First-principles data

DFT (PBEsol) run on VWRhPt [Pmmm] finished: lattice constant a = 3.775 Å, lattice constant b = 3.831 Å, lattice constant c = 3.897 Å, density = 15.70 g/cm³, mean distance to the nearest neighbour = 2.689 Å
DFT (PBEsol) run on CdAg [P4/nmm], on the lattice of AuAg finished: phonon-limited resistivity at 300 K = 2.9 μΩ cm; vs experiment: unstrained CdAg (Pm-3m): resistivity = 6.6 μΩ cm (298 K)